Simulation summary

We ran DFT-LDA on MgPb3Sn2Te6 (P3m1) (remark: doubtful: it includes the strain energy of another functional's geometry) and found that its heat of formation is -0.4 eV/atom.
We ran GGA-PBEsol on Cu2Ge2SSe3 (Cmmm) and found that its density of electronic states g(E) within roughly 0.2 eV on either side of the Fermi level is 0.491 states/eV per atom.
We ran MACE-MPA-0+D3(BJ) (machine-learned potential) on La3Y2LuO9 (P3m1) (remark: without LO-TO splitting) and found that its top zone-centre optical mode is 528 cm⁻¹.
We ran r2SCAN meta-GGA on WIr5Pd2 (Fmmm) (at the lattice parameters of WPt5Pd2) and found that its density of electronic states g(E) within roughly 0.2 eV on either side of the Fermi level is 0.894 states/eV per atom.
When NaBaAgGeS4 (I-4) (on the lattice of NaBaAgSnS4) is calculated with GGA-PBEsol, the bulk elastic modulus is 33 GPa.
When SnIn2Se4 (R-3m) is calculated with rev-vdW-DF2, the heat of formation is -0.5 eV/atom.
We ran r2SCAN meta-GGA on Cd2Ge3O8 (C2/m) and found that its avg. NN distance at the Cd site (5 neighbors) is 2.303 Å.
When ZnIn5 (Cmmm) is calculated with optB88-vdW (remark: doubtful: it includes the strain energy of another functional's geometry), the heat of formation is 0.1 eV/atom.